Q: What does LAK ΔSCF on r2SCAN geometries give for the metal atom (of those within 4 Å) whose 1s level changes most at an O vacancy (charge +2) in amorphous ternary oxide containing indium and gallium in a mole ratio of 2 to 1 (remark: not checked against measurements; a learned potential made the glass; some sites aren't minima in HSE06; some sites include a lasting rearrangement of the glass)?
A: The scatter (1σ) of the core-level Ga 2p binding-energy shift (over 4 sites where that is Ga) is 0.36 eV.

Q: What does HSE06 ΔSCF on r2SCAN geometries give for the metal atom (of those within 4 Å) whose 1s level changes most at interstitial H (charge +1) in amorphous InGaZnO4 quenched at 270 K/ps (remark: not checked against measurements; a learned potential made the glass; some sites include a lasting rearrangement of the glass)?
A: The scatter (1σ) of the core-level Ga 2p binding-energy shift (over 12 sites where that is Ga) is 0.23 eV, the scatter (1σ) of the core-level In 3d binding-energy shift (over 8 sites where that is In) is 0.28 eV and the scatter (1σ) of the core-level Zn 2p binding-energy shift (over 12 sites where that is Zn) is 0.31 eV.